Calculations on ScB3N4 [Imm2] with r²SCAN+D3(BJ) yield a DOS near EF (about ±0.2 eV) of 0.164 states/eV per atom.
With HSE06, we obtain for MoTa2Ti [P4/mmm, No. 123] a DOS near EF (about ±0.2 eV) of 0.924 states/eV per atom and an average electron speed at the Fermi level of 5.219 10⁵ m/s.
With optPBE-vdW, we obtain for CuIr3Si4Zr2 [P-4m2, No. 115] (+3% biaxial strain in the (001) plane) a DOS near EF (about ±0.2 eV) of 0.533 states/eV per atom and an avg. in-plane stress (+ = tension) of 3.425 GPa.
With PBEsol, we obtain for MgSc2Sn2 [P4/mbm] (on the lattice of MgSc2Ge2) a DOS near EF (about ±0.2 eV) of 0.412 states/eV per atom.
Calculations on CoFeNd2O6 [P4/mmm, No. 123] with revTPSS (remark: doubtful: the cells may be in different spin or electronic states, so their differences needn't come from the stated change) yield a DOS near EF (about ±0.2 eV) of 1.254 states/eV per atom, a spin polarization ratio near the Fermi energy of 65.38 % and a highest spin moment of any atom of 2.942 Bohr magnetons.
Calculations on Cu3SbSn2 [P4/mmm, No. 123] with OFR2 (remark: doubtful) yield a DOS near EF (about ±0.2 eV) of 0.403 states/eV per atom.
With r²SCAN+rVV10, we obtain for In4Ni3Pt2 [P3m1, No. 156] a DOS near EF (about ±0.2 eV) of 0.453 states/eV per atom.
Calculations on NaCl-type GaSb with HSE06 yield a DOS near EF (about ±0.2 eV) of 0.492 states/eV per atom and an average electron speed at the Fermi level of 12.56 10⁵ m/s.